| formula | case | functional | remark | total electron impact ionisation cross-section at 200 eV [Å²] | total electron impact ionisation cross-section at 500 eV [Å²] | total electron impact ionisation cross-section at 1000 eV [Å²] |
|---|---|---|---|---|---|---|
| gaseous NbF5(NH3) | name: amminepentafluoroniobium | binary-encounter-Bethe (BEB) theory on G0W0 levels//ωB97X-D3(BJ) | not checked against measurements | 11.6 | 7.59 | 4.82 |
| gaseous HfF4(OH2) | name: aquatetrafluorohafnium | binary-encounter-Bethe (BEB) theory on G0W0 levels//ωB97X-D3(BJ) | not checked against measurements | 9.79 | 6.43 | 4.08 |